GW (G0W0@PBE) run on La₂AlInO₆ [No. 148], on the lattice of La2ScAlO6 finished: theoretical Eg = 6.59 eV
PBEsol run on Si₂GeSn [No. 25] finished: theoretical Eg = 0.00 eV